Crystal	Symmetry	Functional	Result
monoclinic Tl₃ScCr₂Se₆	C2/m	r2SCAN meta-GGA	number of 6s electrons per thallium atom in filled states 1.8; occupied Tl 6s band centre relative to EF -5.56 eV; number of 6p electrons per thallium atom in filled states 1.0; number of 3d electrons per scandium atom in filled states 1.6; number of 3d electrons per chromium atom in filled states 4.7; occupied Cr 3d band centre relative to EF -2.68 eV
monoclinic Sc₄FeIn	C2/c	r2SCAN meta-GGA	number of 5p electrons per indium atom in filled states 3.0; occupied In 5p band centre relative to EF -1.82 eV
monoclinic K₂MgI₂Br₂	C2/m	r2SCAN+rVV10	number of 3p electrons per potassium atom in filled states 6.0; occupied K 3p band center relative to the valence band maximum -12.47 eV; number of 5p electrons per iodine atom in filled states 5.7; occupied I 5p band center relative to the valence band maximum -1.12 eV; number of 4p electrons per bromine atom in filled states 5.8; occupied Br 4p band center relative to the valence band maximum -1.36 eV
orthorhombic Ba₄SbAsO	Cmcm	r2SCAN+rVV10	number of 5p electrons per barium atom in filled states 5.9; occupied Ba 5p band center relative to the valence band maximum -13.26 eV; number of 5s electrons per antimony atom in filled states 1.8; occupied Sb 5s band center relative to the valence band maximum -7.74 eV; number of 5p electrons per antimony atom in filled states 4.9; occupied Sb 5p band center relative to the valence band maximum -0.94 eV
hexagonal HoZnIn	P6₃/mmc	r2SCAN meta-GGA	number of 5d electrons per holmium atom in filled states 2.3; occupied Ho 5d band centre relative to EF -2.03 eV; number of 3d electrons per zinc atom in filled states 9.9; occupied Zn 3d band centre relative to EF -7.44 eV; number of 5s electrons per indium atom in filled states 1.2; occupied In 5s band centre relative to EF -6.07 eV
trigonal Mg₂Al₂Se₄S	P-3m1	r2SCAN+rVV10	number of 3p electrons per aluminum atom in filled states 1.6; number of 4p electrons per selenium atom in filled states 4.8; occupied Se 4p band center relative to the valence band maximum -2.79 eV; number of 3p electrons per sulfur atom in filled states 5.4; occupied S 3p band center relative to the valence band maximum -2.44 eV
orthorhombic Rh₂CuAl₃	Cmmm	r2SCAN meta-GGA	number of 4d electrons per rhodium atom in filled states 8.5; occupied Rh 4d band centre relative to EF -3.33 eV; number of 3d electrons per copper atom in filled states 9.7; occupied Cu 3d band centre relative to EF -3.95 eV; number of 3p electrons per aluminum atom in filled states 2.2; occupied Al 3p band centre relative to EF -4.54 eV
Ni6Ga8Si	R-3	r2SCAN meta-GGA	number of 3d electrons per nickel atom in filled states 8.9; occupied Ni 3d band centre relative to EF -2.48 eV; number of 4s electrons per gallium atom in filled states 1.1; occupied Ga 4s band centre relative to EF -7.38 eV; number of 4p electrons per gallium atom in filled states 2.3; occupied Ga 4p band centre relative to EF -4.37 eV
Fe3Pt5	Ibam	r2SCAN meta-GGA	number of 3d electrons per iron atom in filled states 6.4; occupied Fe 3d band centre relative to EF -3.80 eV; number of 5d electrons per platinum atom in filled states 9.0; occupied Pt 5d band centre relative to EF -3.69 eV
tetragonal SrAl₂	P4/nmm	r2SCAN meta-GGA	number of 3p electrons per aluminum atom in filled states 2.5; occupied Al 3p band centre relative to EF -2.67 eV
tetragonal AgCuAsS₄	I-4	r2SCAN meta-GGA	number of 4d electrons per silver atom in filled states 9.7; occupied Ag 4d band centre relative to EF -3.37 eV; number of 3d electrons per copper atom in filled states 9.6; occupied Cu 3d band centre relative to EF -2.31 eV; number of 4s electrons per arsenic atom in filled states 1.4; occupied As 4s band centre relative to EF -13.17 eV
monoclinic Ba₂YMoO₆	C2/m	r2SCAN+U	number of 2p electrons per oxygen atom in filled states 5.0; occupied O 2p band center relative to the valence band maximum -3.36 eV
ErIr3B2	P6/mmm	r2SCAN meta-GGA	number of 5d electrons per erbium atom in filled states 2.1; occupied Er 5d band centre relative to EF -3.36 eV; number of 5d electrons per iridium atom in filled states 7.8; occupied Ir 5d band centre relative to EF -3.78 eV; number of 2p electrons per boron atom in filled states 2.5; occupied B 2p band centre relative to EF -5.16 eV
hexagonal ScCo₆Ge₆	P-62m	r2SCAN meta-GGA	number of 3d electrons per scandium atom in filled states 2.0; occupied Sc 3d band centre relative to EF -2.98 eV; number of 3d electrons per cobalt atom in filled states 8.0; occupied Co 3d band centre relative to EF -1.93 eV; number of 4s electrons per germanium atom in filled states 1.4; occupied Ge 4s band centre relative to EF -9.39 eV
CrTi3Sb2(PO4)6	P1	r2SCAN+U	number of 5p electrons per antimony atom in filled states 1.8; occupied Sb 5p band center relative to the valence band maximum -3.41 eV; number of 3p electrons per phosphorus atom in filled states 1.0; occupied P 3p band center relative to the valence band maximum -7.84 eV; number of 2p electrons per oxygen atom in filled states 5.0; occupied O 2p band center relative to the valence band maximum -5.64 eV
BaTe4O9	C2/c	r2SCAN meta-GGA	number of 2p electrons per oxygen atom in filled states 5.0; occupied O 2p band center relative to the valence band maximum -2.72 eV